Simulation summary

With PBEsol, we obtain for K2CrO4 (Cmcm) an elastic Debye temperature of 285.4 K.
With PBEsol, we obtain for MoNi (No. 123) an elastic Debye temperature of 453.6 K.